Computed values

Ba2Au4BiSb3 (barium gold bismuth antimonide) [P-4m2, #115] | r²SCAN+rVV10 | density of states at the Fermi energy 0.40 per eV per atom
Sc-Zn-Sn compound ScZnSn [P63/mmc, #194] | r²SCAN | density of states at the Fermi energy 0.44 per eV per atom